formula & space group & system & functional & remark & result \\
\hline
TiFe₂In & P4/mmm, No. 123 & ↑↓↑↓ spin order & WC & - & density of states within about 0.4 eV of the Fermi level 1.116 states/eV per atom; largest spin moment on one atom 0.519 μB \\
Cr3Pt12Al & P4/mmm & - & r2SCAN & - & density of states within about 0.4 eV of the Fermi level 0.973 states/eV per atom; spin polarisation near the Fermi level 43.40 %; largest spin moment on one atom 3.245 μB \\
YZnPb & P6₃/mmc, No. 194 & ε_biax = -0.75% in the (112̄0) plane & HSE06 & - & density of states within about 0.4 eV of the Fermi level 0.138 states/eV per atom \\
In4Al2N3Sb3 & P3m1 & - & LDA & - & density of states within about 0.4 eV of the Fermi level 0.360 states/eV per atom \\
Ta₂MoAl₇Co & Cm, No. 8 & - & vdW-DF-C09 & - & density of states within about 0.4 eV of the Fermi level 0.435 states/eV per atom \\
YFe₂Al₂ & I4/mmm, No. 139 & treated as non-magnetic & r2SCAN & - & density of states within about 0.4 eV of the Fermi level 1.089 states/eV per atom; energy relative to the ferromagnetic start 318.4 meV per Fe atom \\
MgNi2O3 & Immm & - & vdW-DF-cx & not the ground state & density of states within about 0.4 eV of the Fermi level 0.434 states/eV per atom; spin polarisation near the Fermi level -14.25 %; largest spin moment on one atom 1.448 μB \\
FeNi₉Cu₂ & P4/mmm, No. 123 & [001] axis strained uniaxially by +2.4% & PBEsol+SOC & - & density of states within about 0.4 eV of the Fermi level 1.209 states/eV per atom; largest spin moment on one atom 2.762 μB; largest orbital moment on one atom, in size 0.055 μB \\
Co₇Ni₅ & Pmm2, No. 25 & - & HSE12s & - & density of states within about 0.4 eV of the Fermi level 0.252 states/eV per atom; spin polarisation near the Fermi level -22.27 %; largest spin moment on one atom 2.237 μB \\
SnPt₄S₇Se₃ & P3m1, No. 156 & at p = 3 GPa & rev-vdW-DF2 & - & density of states within about 0.4 eV of the Fermi level 0.173 states/eV per atom \\
NbCo2 & P63/mmc & -1.6% biaxial strain in the (0001) plane & rVV10 & - & density of states within about 0.4 eV of the Fermi level 1.485 states/eV per atom; largest spin moment on one atom 0.000 μB \\
NbSn₃S₃Se₅ & Pm, No. 6 & - & rev-vdW-DF2 & doubtful: the average over energy may be far from the value at the Fermi level itself, and can even change the other way & density of states within about 0.4 eV of the Fermi level 0.226 states/eV per atom \\